Q: What does r2SCAN give for ZnHg2SeTe2 (P3m1)?
A: The crystal density is 7.113 g/cc, the average nearest-neighbor distance is 2.665 Å, the a-axis length is 4.446 Å, the cell length c is 10.92 Å and the average of the 4 shortest interatomic distances from the Zn site is 2.679 Å.

Q: What does MACE-MPA-0 (machine-learned potential) give for Zn2GeSiSbAs3 (P1)?
A: The v_t (polycrystal) is 2.343 km/s and the Debye characteristic temperature from elastic data is 269.7 K.

Q: What does PBEsol give for Y4MgCaO8 (Amm2, orthorhombic) (remark: doubtful)?
A: The directional harmonic mean hole mass ⟨1/m_h*⟩⁻¹ is 1.224 m0.

Q: What does HSE06 give for Ca4As2ClI (R-3m, rhombohedral)?
A: The K_0 is 33 GPa.

Q: What does PBEsol give for ZnWO4 (P2/c) (+1% uniaxial strain along [010]) (remark: without LO-TO splitting)?
A: The ω_max(Γ) is 878 cm^-1.
When unstrained ZnWO4 (wolframite, P2/c) is measured, the highest zone-centre phonon is 906.9 cm⁻¹ (298 K, highest Raman-active mode, Ag; infrared modes not listed, Raman spectroscopy).

Q: What does PBEsol give for In3Sc5N8 (R-3m, rhombohedral)?
A: The V/N is 11.7 Å³/atom.

Task: estimate the MACE-MPA-0 (machine-learned potential) result for Ru2Ni2CaBaGe4 (C222, orthorhombic).
Answer: V/N 19.2 Å³/atom

Q: What does EAM (force field) give for AgPt4Pd4 (I4/mmm, tetragonal)?
A: The V/N is 14.9 Å³/atom.